Computed values

tetragonal AuBiO₄ (I-4, no. 82) | HLE16 (remark: doubtful) | reciprocal of the direction-averaged inverse hole effective mass: 2.850 mₑ
rhombohedral HfSnPtSe₆ (R3, no. 146) | vdW-DF3-opt2 | reciprocal of the direction-averaged inverse hole effective mass: 0.411 mₑ
cubic Mg₆TiO₈ (Fm-3m, no. 225) | mBJ | reciprocal of the direction-averaged inverse hole effective mass: 2.507 mₑ
monoclinic AuPS₂ (Cm, no. 8) | PBEsol+D3(BJ) | reciprocal of the direction-averaged inverse hole effective mass: 0.753 mₑ
tetragonal CsBiF₄ (P4/mmm, no. 123) | DFT-r2SCAN | reciprocal of the direction-averaged inverse hole effective mass: 3.716 mₑ
orthorhombic B₃As₂N (Cmc2₁, no. 36) | mTASK | reciprocal of the direction-averaged inverse hole effective mass: 0.395 mₑ
hexagonal CsCaCO₃F (P-6m2, no. 187) | TASK (remark: doubtful) | reciprocal of the direction-averaged inverse hole effective mass: 1.974 mₑ
monoclinic Sn₃Se₂I₂ (C2/m, no. 12) | SCAN+rVV10 | reciprocal of the direction-averaged inverse hole effective mass: 0.245 mₑ
cubic Zn₆HfO₈ (Fm-3m, no. 225) | r2SCAN+D3(BJ) | reciprocal of the direction-averaged inverse hole effective mass: 0.862 mₑ
monoclinic MgZn₂CdTe₄ (Pm, no. 6) | GLLB-SC | reciprocal of the direction-averaged inverse hole effective mass: 0.274 mₑ
monoclinic LuNbSe₄ (P2/c, no. 13) | DFT-r2SCAN | reciprocal of the direction-averaged inverse hole effective mass: 0.314 mₑ | ω_max(Γ) of the simulation cell: 280.3 cm⁻¹
rhombohedral Mg₂CdZnTe₄ (R3m, no. 160) | DFT-r2SCAN | reciprocal of the direction-averaged inverse hole effective mass: 0.350 mₑ
rhombohedral Zn₃ScAlS₆ (R3m, no. 160) | GAM (remark: doubtful: the gap is so narrow that the bands may be inverted) | reciprocal of the direction-averaged inverse hole effective mass: 0.863 mₑ
monoclinic CuBTeSe (Cc, no. 9) | DFT-r2SCAN | reciprocal of the direction-averaged inverse hole effective mass: 0.247 mₑ | Hill shear modulus: 49.54 GPa | polycrystalline Young's modulus (Hill): 124.4 GPa | Poisson's ratio (Voigt–Reuss–Hill average): 0.256 | polycrystalline longitudinal sound velocity: 4.985 km/s
monoclinic Sr₂BiNbO₆ (C2/m, no. 12) | DFT-r2SCAN | reciprocal of the direction-averaged inverse hole effective mass: 0.458 mₑ
rhombohedral Na₄BaP₂ (R-3m, no. 166) | MVS | reciprocal of the direction-averaged inverse hole effective mass: 0.849 mₑ
Mg2HfS3O (Cm) | DFT-PBEsol | reciprocal of the direction-averaged inverse hole effective mass: 0.602 mₑ | Hill shear modulus: 21.17 GPa | polycrystalline Young's modulus (Hill): 50.65 GPa | Poisson's ratio (Voigt–Reuss–Hill average): 0.196 | polycrystalline longitudinal sound velocity: 3.787 km/s
orthorhombic CuIrGeS₄ (Imma, no. 74) | optB88-vdW | reciprocal of the direction-averaged inverse hole effective mass: 0.563 mₑ
orthorhombic GaAl₄As₄Sb (Imm2, no. 44) | DFT-PBEsol | reciprocal of the direction-averaged inverse hole effective mass: 0.197 mₑ | Hill shear modulus: 37.22 GPa | polycrystalline Young's modulus (Hill): 94.22 GPa | Poisson's ratio (Voigt–Reuss–Hill average): 0.266 | Vickers hardness H_V from an empirical formula: 5.620 GPa
monoclinic K₂PbI₄ (C2/m, no. 12) | DFT-r2SCAN (remark: doubtful) | reciprocal of the direction-averaged inverse hole effective mass: 1.000 mₑ
orthorhombic Cu₂SiTe₃ (Cmc2₁, no. 36) | TASK | reciprocal of the direction-averaged inverse hole effective mass: 0.273 mₑ
tetragonal InGa₄P₂Sb₃ (I-4m2, no. 119) | HLE16 (remark: doubtful: the gap is so narrow that the bands may be inverted) | reciprocal of the direction-averaged inverse hole effective mass: 0.064 mₑ
monoclinic AgAu₂TeSe₃Br (Cm, no. 8) | DFT-r2SCAN | reciprocal of the direction-averaged inverse hole effective mass: 0.739 mₑ | formation energy referenced to the R3m phases of Ag₃TeSe₃Br and Au₃TeSe₃Br: -5.077 meV/atom
triclinic CaMg₃As₂N₆ (P1, no. 1) | r2SCAN+D4 | reciprocal of the direction-averaged inverse hole effective mass: 1.647 mₑ
tetragonal Bi₂VSbO₈ (I-4, no. 82) | r2SCAN+D3(BJ) | reciprocal of the direction-averaged inverse hole effective mass: 1.258 mₑ | ω_max(Γ) of the simulation cell: 797.3 cm⁻¹
monoclinic Ac₄N₂TeSeI₂ (Cm, no. 8) | mBEEF | reciprocal of the direction-averaged inverse hole effective mass: 1.841 mₑ
rhombohedral YAgOTe (R-3m, no. 166) | TASK | reciprocal of the direction-averaged inverse hole effective mass: 0.497 mₑ
trigonal MgGeN₂ (P3m1, no. 156) | DFT-PBEsol (remark: doubtful: the gap is so narrow that the bands may be inverted) | reciprocal of the direction-averaged inverse hole effective mass: 0.343 mₑ
BaGaNbO5 (C2/c) | DFT-PBEsol | reciprocal of the direction-averaged inverse hole effective mass: 2.828 mₑ | Hill shear modulus: 29.68 GPa | polycrystalline Young's modulus (Hill): 82.08 GPa | ω_max(Γ) of the simulation cell: 857.0 cm⁻¹ | Poisson's ratio (Voigt–Reuss–Hill average): 0.383 | polycrystalline longitudinal sound velocity: 5.333 km/s
rhombohedral CaY₂GeO₆ (R-3, no. 148) | DFT-PBEsol | reciprocal of the direction-averaged inverse hole effective mass: 1.595 mₑ | Hill shear modulus: 64.16 GPa | polycrystalline Young's modulus (Hill): 163.3 GPa | elastic modulus C11: 266.9 GPa | elastic modulus C12: 104.2 GPa
monoclinic Sr₂CaSSe₂ (C2/c, no. 15) | DFT-r2SCAN | reciprocal of the direction-averaged inverse hole effective mass: 0.541 mₑ | ω_max(Γ) of the simulation cell: 230.2 cm⁻¹ | formation energy referenced to the Immm phases of Sr₃SSe₂ and Ca₃SSe₂: 14.23 meV/atom
rhombohedral Al₄PAs₃ (R3m, no. 160) | MS-PBEl | reciprocal of the direction-averaged inverse hole effective mass: 0.308 mₑ